Formula & Space group & Method & Bulk elastic modulus [GPa] \\
\hline
WMoSSe3 & Pmc21 & rVV10 & 52 \\
Ca4Zn2N2BiSb & I4/mmm, tetragonal & PET-OMAD-S (machine-learned potential) & 69 \\
MgZnIn4Si2N8 & Amm2 & SevenNet-l3i5 (machine-learned potential) & 150 \\
Ga4TeSe2S & Pm, monoclinic & rev-vdW-DF2 & 28 \\